First-principles data

Q: What does r²SCAN, on the structure from r²SCANh give for BeScAlS<sub>4</sub> in Pnma, #62?
A: The r2SCAN electronic dielectric constant ε<sub>∞</sub> is 5.60.

Q: What does r²SCAN, on the structure from HSE06 give for CaMg2N2 in P-3m1?
A: The r2SCAN electronic dielectric constant ε<sub>∞</sub> is 5.15.

Task: estimate the r²SCAN, on the structure from r²SCAN+D4 result for Bi<sub>2</sub>O<sub>2</sub>S in Pnma, #62.
Answer: r2SCAN electronic dielectric constant ε<sub>∞</sub> 9.42

Task: estimate the r²SCAN, on the structure from HSEsol result for NaCuHfS3 in Cmcm.
Answer: r2SCAN electronic dielectric constant ε<sub>∞</sub> 7.21

Q: What does r²SCAN, on the structure from r²SCAN give for LiAl(CN<sub>2</sub>)<sub>2</sub> in C2/c, #15?
A: The r2SCAN electronic dielectric constant ε<sub>∞</sub> is 3.46.

Q: What does r²SCAN, on the structure from r²SCAN+rVV10 give for Cu<sub>4</sub>NbS<sub>4</sub>Cl in C2, #5?
A: The r2SCAN electronic dielectric constant ε<sub>∞</sub> is 6.35.

Q: What does r²SCAN, on the structure from HSE06 give for Cu<sub>4</sub>TiS<sub>4</sub> in I-42m, #121?
A: The r2SCAN electronic dielectric constant ε<sub>∞</sub> is 8.69.

Task: estimate the r²SCAN, on the structure from r²SCAN+rVV10 result for AgPbI<sub>3</sub> in R-3, #148.
Answer: r2SCAN electronic dielectric constant ε<sub>∞</sub> 5.53

Task: estimate the r²SCAN, on the structure from r²SCAN+rVV10 result for BeAl2S4 in Fd-3m.
Answer: r2SCAN electronic dielectric constant ε<sub>∞</sub> 5.69

Task: estimate the r²SCAN, on the structure from HSE06 result for Cu<sub>2</sub>AlBS<sub>4</sub> in I-42m, #121.
Answer: r2SCAN electronic dielectric constant ε<sub>∞</sub> 6.69

Task: estimate the r²SCAN, on the structure from r²SCAN+rVV10 result for Tl<sub>2</sub>Cu<sub>2</sub>TiS<sub>4</sub> in P4<sub>2</sub>/mcm, #132.
Answer: r2SCAN electronic dielectric constant ε<sub>∞</sub> 8.09

Task: estimate the r²SCAN, on the structure from HSE06 result for Hf<sub>3</sub>GeO<sub>8</sub> in Pca2<sub>1</sub>, #29.
Answer: r2SCAN electronic dielectric constant ε<sub>∞</sub> 4.56

Q: What does r²SCAN, on the structure from r²SCAN give for Y2TaReN6 in C2?
A: The r2SCAN electronic dielectric constant ε<sub>∞</sub> is 6.51.

Task: estimate the r²SCAN, on the structure from r²SCAN+rVV10 result for CsAg<sub>2</sub>PS<sub>4</sub> in C2, #5.
Answer: r2SCAN electronic dielectric constant ε<sub>∞</sub> 5.01

Task: estimate the r²SCAN, on the structure from r²SCAN+rVV10 result for SrCaNCl in R-3m, #166.
Answer: r2SCAN electronic dielectric constant ε<sub>∞</sub> 4.34

Task: estimate the r²SCAN, on the structure from r²SCANh result for BaBeGe<sub>2</sub>S<sub>6</sub> in P1, #1.
Answer: r2SCAN electronic dielectric constant ε<sub>∞</sub> 5.40

Q: What does r²SCAN, on the structure from HSEsol give for KCuThS<sub>3</sub> in Cmcm, #63?
A: The r2SCAN electronic dielectric constant ε<sub>∞</sub> is 5.20.

Task: estimate the r²SCAN, on the structure from r²SCAN+rVV10 result for Cs<sub>2</sub>WO<sub>4</sub> in C2/m, #12.
Answer: r2SCAN electronic dielectric constant ε<sub>∞</sub> 2.74

Q: What does r²SCAN, on the structure from r²SCAN give for AlNbMoO<sub>7</sub> in R3, #146?
A: The r2SCAN electronic dielectric constant ε<sub>∞</sub> is 2.86.

Task: estimate the r²SCAN, on the structure from r²SCAN+rVV10 result for Li<sub>2</sub>Hg<sub>3</sub>S<sub>4</sub> in P-1, #2.
Answer: r2SCAN electronic dielectric constant ε<sub>∞</sub> 6.08